- ZnF2(110), reaction ZnI* + F* → Zn vacancy + ZnFI(g) at a top Zn atom (originally bonded to 5 F), 1.65 nm² cell: ωB97M-V//r2SCAN+rVV10 (remark: not checked against measurements) desorption energy (E_des) of the etch product 3.38 eV
- fluorine-passivated wurtzite ZnO(10-10) with 11.9 fluorine atoms per nm², reaction Zn(dmae)* + F* → Zn vacancy + ZnF(dmae)(g) (dmae = 2-dimethylaminoethoxide) at a top Zn atom (originally bonded to 4 F and 1 O), 1.34 nm² supercell: RPBE//r2SCAN+rVV10 (remark: not checked against measurements; the surface is metastable, as it has a lower form) desorption energy (E_des) of the etch product 1.79 eV
- amorphous Al2O3 with 7.2 F/nm², reaction Al(py)* + 3 F* → Al vacancy + AlF3(py)(g) (py = pyridine) at a top Al atom (originally bonded to 2 O and 2 F), 1.11 nm² supercell: ωB97M-V//r2SCAN+rVV10 (remark: not checked against measurements; one patch of a glass that a learned potential made; the surface is metastable, as it has a lower form) desorption energy (E_des) of the etch product 3.18 eV
- AlF3 in the amorphous phase, reaction AlH* + 2 F* → Al vacancy + AlHF2(g) at a top Al atom (originally bonded to 5 F), 1.39 nm² supercell: rev-vdW-DF2//r2SCAN+rVV10 (remark: not checked against measurements; one site of one small amorphous model) desorption energy (E_des) of the etch product 3.54 eV
- clean bixbyite In2O3(111), reaction In(tfac)3* + 3 H* (on O) → In vacancy holding 3 H + In(tfac)3(g) (tfac = trifluoroacetylacetonate) at a top In atom (originally bonded to 5 O), 1.78 nm² supercell: ωB97M-V//r2SCAN+rVV10 (remark: not checked against measurements; a state may be metastable; crowded by its periodic images) desorption energy (E_des) of the etch product 4.17 eV
- β-ZrF4 (100) surface, reaction Zr(TMEDA)* + 4 F* → Zr vacancy + ZrF4(TMEDA)(g) (TMEDA = tetramethylethylenediamine) at a top Zr atom (originally bonded to 6 F), 1.54 nm² supercell: RPBE//r2SCAN+rVV10 (remark: not checked against measurements) desorption energy (E_des) of the etch product -0.64 eV
- amorphous HfO2 with 6.7 F per nm², reaction Hf(HCOO)3* + F* → Hf vacancy + HfF(HCOO)3(g) at a top Hf atom (originally bonded to 5 F and 1 O), 1.19 nm² cell: ωB97M-V//r2SCAN+rVV10 (remark: not checked against measurements; a state may be metastable; one patch of a glass that a learned potential made; the surface is metastable, as it has a lower form) desorption energy (E_des) of the etch product 5.65 eV
- SnF4(001) slab, reaction Sn(hfac)2* + 2 F* → Sn vacancy + SnF2(hfac)2(g) at a top Sn atom (originally bonded to 6 F), 1.65 nm² supercell: ωB97M-V//r2SCAN+rVV10 (remark: not checked against measurements) desorption energy (E_des) of the etch product 3.22 eV